Task: estimate the DFT (r2SCAN) result for copper-nickel-phosphorus metallic glass (63 at.% Cu, 15 at.% Ni and 22 at.% P) (remark: a learned potential made the glass).
Answer: volumetric mass density 7.606 g/cm³, average coordination number 11.207, mean bond distance 2.516 angstrom and formation energy per atom -0.081 eV per atom